Calculated properties

NaCl-type TlBr; HSE06; theoretical band gap 2.99 eV [measured: TlBr (CsCl type, Pm-3m): band gap 2.68 eV]
Sr2LiO2Br (space group No. 166); HSE06; theoretical band gap 4.39 eV
Ti2BTe (space group No. 166); PET-OMat-S (machine-learned potential); bulk modulus 118 GPa
Hf-Nb-Pd compound HfNbPd4 (space group No. 47); PBEsol; longitudinal speed of sound in a polycrystal 4.811 km/s; transverse speed of sound in a polycrystal 2.240 km/s; elastic Debye temperature 297.9 K
Ag2CoSnS4 (space group I-42m); r²SCAN+rVV10; net moment 0.00 μB per atom
Pb2AsI (space group No. 166); OFR2; volume 32.1 Å³ per atom
anatase TiO2 (space group No. 141), +0.8% uniaxial strain along [001]; r2SCAN; energy relative to the unstrained cell 0.270 meV/atom; uniaxial stress, positive in tension 0.946 GPa
BaPtSe6 (barium platinum selenide) (space group No. 2); PBEsol; lattice constant a 5.787 Å; lattice constant b 6.083 Å; lattice constant c 7.779 Å; density 5.225 g/cm³; mean distance to the nearest neighbour 2.519 Å